Calculated properties

YAuCuIn, (110) film, about 10 Å thick, with Ag for the outermost Au / hybrid DFT (HSE06) / calculated electronic band gap 0.00 eV
rhombohedral Rb2InBiI6 (rubidium indium bismuth iodide) [R3] / DFT (LDA) / average volume per atom 44.4 Å3/atom